- SrZrAs2 in R-3m: HSE06 magnetic moment per atom 0.00 Bohr magnetons per atom
- Al2SnSiSe6 in P1: r2SCAN+rVV10 magnetic moment per atom 0.00 Bohr magnetons per atom
- CuMg₃AlS₅ in P3m1: HSE06 magnetic moment per atom 0.00 Bohr magnetons per atom
- KCuMnO4 in P21/m: r2SCAN+U (remark: the magnetic order is undecided) magnetic moment per atom 0.14 Bohr magnetons per atom
- PbMn₂ThO₆ in Pmc2₁: PBE+U magnetic moment per atom 0.80 Bohr magnetons per atom
- YAuTe2 in P-3m1: r2SCAN+rVV10 magnetic moment per atom 0.00 Bohr magnetons per atom
- CoRh2Zn in P4/mmm: r²SCAN magnetic moment per atom 0.93 Bohr magnetons per atom
- SrRh₂As₂ in I4/mmm: r²SCAN magnetic moment per atom 0.00 Bohr magnetons per atom